{"formula": "YPd3As2", "sg": "P-3m1", "xc": "r²SCAN", "mean Bader basin volume (Y) [Å³]": 15.1, "mean Bader basin volume (Pd) [Å³]": 16.9, "mean Bader basin volume (As) [Å³]": 19.6}